Q: What does HSE06 give for the vacancy-O pair (V_N–O_N) in c-BN (charge +1, spin 1/2, about Cs symmetry, nucleus: B with 2 N at 1.56 Å and 1 B at 1.93 Å, with the most spin) (remark: this charge is never the stable one; in a test radical the isotropic part was over 25% off the all-electron value)?
A: The isotropic ¹¹B hyperfine coupling constant is 23.3 MHz and the axial part b of the boron-11 hyperfine tensor (where A∥ = a + 2b) is 29.1 MHz.